Computed values

Crystal; Space group; Case; Theory; Remark; Result
monoclinic Ta2W2MoRu5; #10; -; WC; -; D(E) averaged from about 0.4 eV below to about 0.4 eV above EF 0.672 states/eV per atom
monoclinic Fe4Ir3Ni; #12; cobalt incorporated on the iridium sublattice (next to 8 Fe and 4 Ni), 1 in 12; HSE12s; not the ground state; "D(E) averaged from about 0.4 eV below to about 0.4 eV above EF 0.379 states/eV per atom; electron spin polarization in an energy window around EF -32.45 %; total magnetic moment per cell 67.43 μB; largest atomic spin magnetic moment 3.586 μB"
rhombohedral Al3C; #166; germanium incorporated on the aluminum sublattice (12-fold site), 1 in 21; DFT-PBEsol; -; D(E) averaged from about 0.4 eV below to about 0.4 eV above EF 0.229 states/eV per atom
Ir3Cu; P4/mmm; -; DFT-PBEsol; -; "D(E) averaged from about 0.4 eV below to about 0.4 eV above EF 0.802 states/eV per atom; G_VRH 168.2 GPa; Young's modulus (Voigt–Reuss–Hill average) 427.2 GPa; c11 602.6 GPa; c12 150.5 GPa; c13 229.8 GPa"
Ni2AuSn4; R-3m; In substituting for Au, 1 in 4; DFT-r2SCAN; -; D(E) averaged from about 0.4 eV below to about 0.4 eV above EF 0.372 states/eV per atom
Y2RhSi2; C2/m; neutral Y-on-Rh antisite, 30-atom cell; DFT-HSE06; -; D(E) averaged from about 0.4 eV below to about 0.4 eV above EF 0.465 states/eV per atom
Hf3TiSe5Te3; P3m1; -; HSEsol; -; D(E) averaged from about 0.4 eV below to about 0.4 eV above EF 0.190 states/eV per atom
RuCo6Cu5; Pm; neutral Cu vacancy (next to 5 Co and 7 Cu), 48-atom cell; DFT-PBEsol; -; "D(E) averaged from about 0.4 eV below to about 0.4 eV above EF 1.020 states/eV per atom; electron spin polarization in an energy window around EF -47.10 %; total magnetic moment per cell 39.08 μB; largest atomic spin magnetic moment 1.704 μB"
cubic Ni3CuO; #221; silver incorporated on the copper sublattice, 1 in 8; DFT-PBEsol; -; D(E) averaged from about 0.4 eV below to about 0.4 eV above EF 1.092 states/eV per atom
Mn2PtNi5; Pbam; Ga substituting for Pt, 1 in 4; DFT-PBEsol; -; "D(E) averaged from about 0.4 eV below to about 0.4 eV above EF 0.988 states/eV per atom; electron spin polarization in an energy window around EF 20.28 %; largest atomic spin magnetic moment 3.179 μB"
CaW2B6; Immm; C substituting for B (8-fold site), 1 in 18; r2SCAN+SOC; -; D(E) averaged from about 0.4 eV below to about 0.4 eV above EF 0.220 states/eV per atom
Ba2AuS3; C2/m; -; DFT-HSE06; -; D(E) averaged from about 0.4 eV below to about 0.4 eV above EF 0.080 states/eV per atom
IrPd3Ge2Si2; Pm; -; HSE12s; -; D(E) averaged from about 0.4 eV below to about 0.4 eV above EF 0.198 states/eV per atom
trigonal Sr3ScFe2O9; #164; -; DFT-PBEsol; -; "D(E) averaged from about 0.4 eV below to about 0.4 eV above EF 0.248 states/eV per atom; electron spin polarization in an energy window around EF -66.70 %; largest atomic spin magnetic moment 1.901 μB"
monoclinic LaIrCu; #12; neutral hydrogen in an interstitial position, 36-atom cell; r2SCAN+D3(BJ); -; D(E) averaged from about 0.4 eV below to about 0.4 eV above EF 0.483 states/eV per atom
hexagonal YIr6Ge3Si; #187; neutral silicon on the germanium site, 33-atom cell; DFT-PBEsol; -; D(E) averaged from about 0.4 eV below to about 0.4 eV above EF 0.362 states/eV per atom
rhombohedral Fe3CoSi4; #146; gold incorporated on the iron sublattice, 1 in 12; DFT-PBEsol; -; "D(E) averaged from about 0.4 eV below to about 0.4 eV above EF 0.673 states/eV per atom; electron spin polarization in an energy window around EF -14.56 %; total magnetic moment per cell 7.501 μB; largest atomic spin magnetic moment 0.717 μB"
ScCrO4; Cmcm; Mn substituting for Cr, 1 in 6; DFT-r2SCAN; -; "D(E) averaged from about 0.4 eV below to about 0.4 eV above EF 0.276 states/eV per atom; electron spin polarization in an energy window around EF 99.91 %; total magnetic moment per cell 7 μB; largest atomic spin magnetic moment 1.506 μB"
hexagonal TiS; #194; chromium incorporated on the titanium sublattice, 1 in 18; DFT-PBEsol; -; "D(E) averaged from about 0.4 eV below to about 0.4 eV above EF 0.603 states/eV per atom; electron spin polarization in an energy window around EF 3.35 %; total magnetic moment per cell 0.772 μB; largest atomic spin magnetic moment 1.176 μB"
monoclinic CoPdMnNi; #12; -; DFT-PBEsol; -; "D(E) averaged from about 0.4 eV below to about 0.4 eV above EF 1.414 states/eV per atom; electron spin polarization in an energy window around EF -15.77 %; largest atomic spin magnetic moment 1.800 μB"
ZnPbTi4N2; P-6m2; In substituting for Ti (site 2 of 2), 1 in 16; rVV10; -; D(E) averaged from about 0.4 eV below to about 0.4 eV above EF 0.622 states/eV per atom
tetragonal ZrRu2Si2; #139; neutral silicon on the zirconium site, 25-atom cell; DFT-HSE06; -; D(E) averaged from about 0.4 eV below to about 0.4 eV above EF 0.317 states/eV per atom
tetragonal WN; #109; -; TM; -; D(E) averaged from about 0.4 eV below to about 0.4 eV above EF 0.409 states/eV per atom
TiV2NiSi2; R-3m; neutral Ni vacancy, 24-atom cell; DFT-PBEsol; -; D(E) averaged from about 0.4 eV below to about 0.4 eV above EF 1.032 states/eV per atom
hexagonal Sc4As3Te; #194; bismuth incorporated on the arsenic sublattice (site 1 of 2), 16.7% Bi; DFT-HSE06; -; D(E) averaged from about 0.4 eV below to about 0.4 eV above EF 0.286 states/eV per atom
ScNi2Ge2; I4/mmm; Hf substituting for Sc, 1 in 5; N12; -; D(E) averaged from about 0.4 eV below to about 0.4 eV above EF 0.663 states/eV per atom
monoclinic Ag2ZnAsSe2S2; #5; -; DFT (LDA); -; D(E) averaged from about 0.4 eV below to about 0.4 eV above EF 0.312 states/eV per atom
orthorhombic GeSi7C7Sn; #25; -; DFT-PBEsol; -; D(E) averaged from about 0.4 eV below to about 0.4 eV above EF 0.087 states/eV per atom
AlB2-type TiB2; P6/mmm; Sr substituting for Ti, 1 in 8; DFT-PBEsol; -; D(E) averaged from about 0.4 eV below to about 0.4 eV above EF 0.188 states/eV per atom
orthorhombic TiCu4; #62; (100) face, 4.5 Å film; r2SCAN+D3(BJ); -; D(E) averaged from about 0.4 eV below to about 0.4 eV above EF 0.611 states/eV per atom
trigonal In2BNP2; #156; germanium incorporated on the boron sublattice, 1 in 4; optB88-vdW; -; D(E) averaged from about 0.4 eV below to about 0.4 eV above EF 0.137 states/eV per atom
La4In3; R-3; -; DFT (LDA); -; D(E) averaged from about 0.4 eV below to about 0.4 eV above EF 1.025 states/eV per atom